Computed values

At the AM05 level, IrRhZnAl (P-43m) shows a mean density of states in a window of roughly ±0.4 eV centred on E_F of 0.323 states/eV per atom.
According to r²SCAN, NiPt2Al4 (C2/m) (remark: doubtful: it includes the strain energy of another functional's geometry) has an E_form of -0.66 eV/atom.
According to HSE06, orthorhombic Mg₂Pb₃S₃Se₂ (Imm2) has a theoretical minimum direct band gap of 1.228 eV.
At the GGA-PBEsol level, a free-standing 2D crystal of SeSn shows a lowest zone-centre optic mode frequency (negative when imaginary) of 30.61 cm^-1.
According to r²SCAN, cubic MgMnRh₂ (Fm3̄m) (remark: not the ground state) has a bulk modulus B_0 of 148 GPa.
According to mBEEF, Ti2Ag (I4/mmm) (-1.5% uniaxial strain along [001]) has a mean density of states in a window of roughly ±0.2 eV centred on E_F of 0.472 states/eV per atom and an average band velocity magnitude at E_F of 4.153 10⁵ m/s.
At the GGA-PBEsol level, LiSc2BiO6 (R3) (-2.25% biaxial strain in the (0001) plane, other dimensions held) (remark: doubtful) shows a hole conductivity effective mass (directional harmonic mean) of 1.782 m_0.
At the HSE06 level, tetragonal MoO₆Sc₂ (I4̄2m) shows a bulk modulus B_0 of 158 GPa.
According to GGA-PBEsol, trigonal Cd₃S₄Se₄Zn₅ (P3m1) (pressure: 6 GPa) has a hole conductivity effective mass (directional harmonic mean) of 0.354 m_0.
According to r²SCAN+rVV10, CuPtNi2Al2 (Amm2) has a theoretical band gap of 0.00 eV.
At the HSE06 level, cubic Al₆Ba₄O₁₂Te (I4̄3m) shows an E_form of -3.14 eV/atom.
According to PBEsol+DMFT, trigonal Hg₃Mn₃S₄Te₂ (P3m1) has a largest local d moment surviving at long times in the paramagnet of 4.581 Bohr magnetons and a maximum instantaneous local moment of a d shell of 4.618 Bohr magnetons.
According to PET-OMat-S (machine-learned potential), trigonal Ag₃IrPt₄ (P3m1) (+1.5% equibiaxial strain in (0001), other strain components zero) has an E(ε) − E(0) of 8.975 meV per atom and an average in-plane stress (tensile positive) of 5.570 GPa.
According to r²SCAN, monoclinic Cu₂HfSSe₂ (C2/m) (uniaxially strained by +2.4% along [010]) has an average volume per atom of 20.3 Å³ per atom.
According to r²SCAN, orthorhombic Au₂K₂SnTe₄ (C222) has an E_form of -0.49 eV/atom.
According to PBEsol+U+D4, rhombohedral Mg₂O₆SrU (R3̄) (remark: doubtful) has an electron band mass of 7.11 m_0.
At the GGA-PBEsol level, tetragonal B₄CrMoNb₄ (P4/m) (cell parameters taken from Nb₄CrCuB₄) shows a c33 of 528.5 GPa, a c44 of 234.4 GPa, a ν_VRH of 0.223, a polycrystalline longitudinal elastic wave velocity v_l of 8.510 km s⁻¹, a polycrystalline transverse sound velocity of 5.083 km s⁻¹ and a Θ_D (elastic) of 747.8 K.
According to HSE06, tetragonal ordered W₀.₇₅Mo₀.₂₅O₃ (I4mm) (+1% (110) biaxial strain) has an a of 7.478 Å, a length of lattice vector c of 8.068 Å, a ρ_calc of 6.181 g/cm^3, a nearest-neighbor distance averaged over all atoms of 1.806 Å, a minimum first-shell coordination distance d_min of O of 1.695 Å and a longest O–neighbour distance in the first coordination sphere of 1.898 Å.
At the LDA level, PtSbS (P213) (at 4 GPa) shows an average volume per atom of 18.7 Å³ per atom.
According to GGA-PBEsol, orthorhombic AlAs₄Ga₅P₂ (Pmm2) has a polycrystalline longitudinal elastic wave velocity v_l of 5.388 km s⁻¹, a polycrystalline transverse sound velocity of 3.122 km s⁻¹ and a Θ_D (elastic) of 369.2 K.
At the HSE06 level, orthorhombic AsCoSc₂ (Amm2) shows an average volume per atom of 17.2 Å³ per atom.
At the SCAN+rVV10 level, tetragonal AsCa₂PPbSn (P4mm) (+3% (001) biaxial strain) shows a theoretical band gap of 0.00 eV.
At the GGA-PBEsol level, Ca3MgZn2N2P2 (Pm) shows an E_form of -0.82 eV/atom.
According to r²SCAN, trigonal CdO₆SeTi (P3̄1c) has an electron band mass of 0.59 m_0.